Computed values

Q: What does DFT-LDA give for a NiAs-type chromium antimonide(11$\bar{2}$0) slab in P6$_{3}$/mmc (5.9 Å film)?
A: The density of states within about 0.2 eV of the Fermi level is 0.623 states/eV per atom, the spin polarisation near the Fermi level is 37.97 % and the largest spin moment on one atom is 3.764 μB.

Task: estimate the WC result for a (100) slab of tetragonal InBi (indium bismuthide) in P4/nmm (14.9 Å film).
Answer: density of states within about 0.2 eV of the Fermi level 0.442 states/eV per atom

Q: What does PBE+D3(BJ) give for monoclinic MoReS$_{2}$Te$_{2}$ in Cm?
A: The density of states within about 0.2 eV of the Fermi level is 0.415 states/eV per atom.

Task: estimate the DFT (PBE) result for a trigonal CoNi$_{2}$Si$_{6}$(11$\bar{2}$0) slab in P$\bar{3}$m1 (3.8 Å film).
Answer: density of states within about 0.2 eV of the Fermi level 0.430 states/eV per atom